Simulation summary

Compound, System, Theory, Remark, Result
gas-phase reaction Rh(CH2CHCH2)(CO)2 → Rh(CO)2 + CH2CHCH2, -, optB88-vdW//PBE0-D3(BJ), not checked against measurements, reaction enthalpy at 298 K 309.9 kJ/mol
gas-phase reaction SiCl2 → SiCl + Cl, -, r2SCAN-D4//PBE0-D3(BJ), -, reaction enthalpy at 298 K 433.2 kJ/mol
gas-phase reaction Al(CH3)3 + Si(NH2)4 → Al(CH3)2(NH2) + Si(CH3)(NH2)3, second reactant: a molecular model of an amino group; surface modeled: silicon nitride, PW6B95-D3(BJ)//ωB97X-D3(BJ), not checked against measurements, reaction enthalpy at 298 K -29.7 kJ/mol
homogeneous gas reaction in which IrF6 and AlI3 swap ligands to yield IrF5I and AlFI2, -, ωB97M-V//ωB97X-D3(BJ), not checked against measurements; strong spin-orbit coupling is left out, reaction enthalpy at 298 K -108.9 kJ/mol; Gibbs energy of reaction at 100 °C and 1 bar -124.8 kJ/mol; Gibbs energy of reaction at 200 °C and 1 bar -129.2 kJ/mol; Gibbs energy of reaction at 300 °C and 1 bar -133.7 kJ/mol; Gibbs energy of reaction at 400 °C and 1 bar -138.2 kJ/mol
the gas-phase reaction AlCl2(NEtMe) → AlHCl2 + MeN=CHMe, -, ωB97M-V//PBE0-D3(BJ), not checked against measurements, reaction enthalpy at 298 K 162.9 kJ/mol; Gibbs energy of reaction at 298 K and 1 bar 113 kJ/mol; Gibbs energy of reaction at 500 K and 1 bar 78 kJ/mol; Gibbs energy of reaction at 700 K and 1 bar 42 kJ/mol
homogeneous gas reaction in which MoF6 and Al(C2H5)3 swap ligands to yield Mo(C2H5)F5 and Al(C2H5)2F, -, ωB97M-V//ωB97X-D3(BJ), not checked against measurements, reaction enthalpy at 298 K -103.2 kJ/mol; Gibbs energy of reaction at 100 °C and 1 bar -113.0 kJ/mol; Gibbs energy of reaction at 200 °C and 1 bar -116.0 kJ/mol; Gibbs energy of reaction at 300 °C and 1 bar -118.9 kJ/mol; Gibbs energy of reaction at 400 °C and 1 bar -121.9 kJ/mol
gas-phase reaction Si(OCH3)3(CH2CH2CH3) + Si(OH)(CH3)(OSiH3)2 → Si(CH3)(OSiH3)2(OSi(OCH3)2(CH2CH2CH3)) + CH3OH, second reactant: a molecular model of a silanol beside a methyl; surface modeled: a low-k organosilicate, PW6B95-D3(BJ)//ωB97X-D3(BJ), not checked against measurements, reaction enthalpy at 298 K -45.5 kJ/mol
gas-phase formation of MoO2(SiH3)Br and HBr from MoO2Br2 and SiH4 by silylation, -, PBE0-D3(BJ)//ωB97X-D3(BJ), "not checked against measurements; a species has a lower, rearranged form", reaction enthalpy at 298 K 111.8 kJ/mol
gas-phase reaction Hhfac → CF3CCC(CF3)O + H2O, "Hhfac: hexafluoroacetylacetone (enol), hfac: hexafluoroacetylacetonate", rev-vdW-DF2//PBE0-D3(BJ), not checked against measurements, reaction enthalpy at 298 K 219.1 kJ/mol
the gas-phase reaction La(iPr-fmd)3 + H2O → La(OH)(iPr-fmd)2 + HiPr-fmd, "iPr-fmd: N,N'-diisopropylformamidinato", ωB97M-V//PBE0-D3(BJ), not checked against measurements, reaction enthalpy at 298 K 29.9 kJ/mol; Gibbs energy of reaction at 298 K and 1 bar 9 kJ/mol; Gibbs energy of reaction at 500 K and 1 bar -9 kJ/mol; Gibbs energy of reaction at 700 K and 1 bar -27 kJ/mol
gas-phase reaction Al(N(CH3)2)2(iPr-amd) → Al(CH3CH(CH3)NC(CH2)NCH(CH3)CH3)(N(CH3)2) + HN(CH3)2, "iPr-amd: N,N'-diisopropylacetamidinate", ωB97M(2)//PBE0-D3(BJ), not checked against measurements, reaction enthalpy at 298 K 228.2 kJ/mol
the gas-phase abstraction IrCl3 + CH3 → IrCl2 + CH3Cl, -, PW6B95-D3(BJ)//ωB97X-D3(BJ), the same calculation in ωB97M-V missed its lab check on transition metals' reaction enthalpies; strong spin-orbit coupling is left out, reaction enthalpy at 298 K -110.7 kJ/mol